[HSE06] zinc-blende InAs (F4̄3m): computed energy band gap = 0.4 eV [experiment: band gap 0.36 eV (sphalerite, at Γ)]
[PBE+D4] sinoite (Si₂N₂O), +3.6% biaxial strain in the (010) plane: computed energy band gap = 5.0 eV
[RPBE] WMoSi4 (C2/m), -2% uniaxial strain along [100]: computed energy band gap = 0.0 eV
[PBE0] ZnIn2GeO6 (P-6m2): computed energy band gap = 0.0 eV
[PBEsol] SiO2 (I41/amd), at 9 GPa (remark: doubtful): computed energy band gap = 6.5 eV [experiment: SiO2 (phase not stated) at ambient pressure: band gap 9.0 eV (300 K)]
[HSE06@PBE] trigonal Se (P3221), at 0.5 GPa: computed energy band gap = 0.9 eV [experiment: Se (P3121) at ambient pressure: band gap 1.81 eV]
[PBE] AgCl (P6₃mc): computed energy band gap = 1.6 eV [experiment: AgCl (rock-salt, Fm-3m): band gap 3.2 eV (300 K, indirect)]
[GW (G0W0@PBE)] HfSi₃O₈ (P2/m): computed energy band gap = 3.9 eV
[LDA] ordered WSe₁.₅Te₀.₅ (P3m1), at 8 GPa: computed energy band gap = 0.4 eV
[PBEsol] Ag₂TaNbO₆ (R3̄), -1% uniaxial strain along [0001]: computed energy band gap = 1.4 eV
[PBE0@PBE] InGaAl₄N₆ (P3m1), at 2.5 GPa: computed energy band gap = 3.3 eV
[PBEsol] Sc5Al2N7 (R-3m), +1% uniaxial strain along [0001]: computed energy band gap = 0.3 eV
[optB88-vdW] PtRhCu₂ (R3m), on the lattice of PtNiCu2: computed energy band gap = 0.0 eV
[r2SCAN] WO₂ (P2₁/c), on the lattice of ZrO2: computed energy band gap = 0.0 eV
[PBE+D3(BJ)] HfZrS₂TeSe (Pm), -1.2% biaxial strain in the (001) plane: computed energy band gap = 0.0 eV
[PBE+D3(BJ)] InB3N3As (Pmm2), at 0.5 GPa: computed energy band gap = 0.0 eV